Computed values

gas-phase dissociative ionization e⁻ + TiCl3(StBu) → TiCl3⁺ + StBu + 2 e⁻ | PBE0-D3(BJ)//ωB97X-D3(BJ) (remark: not checked against measurements) | thermochemical threshold energy at 0 K 11.69 eV
bare a-Al₂O₃, Cl atom (bonded to Al of the surface) of reacted AlMe2Cl (split into C2H6Al (on Al and O) and Cl (on Al)), surface coverage 0.90 nm⁻² | HSE06 ΔSCF on r2SCAN+rVV10 geometries (remark: not checked against measurements; one small patch, and a learned potential made the glass; other products may be lower) | core-level Cl 2p3/2 binding-energy shift (relative to Cl bonded to Al in gaseous AlMe2Cl) -1.01 eV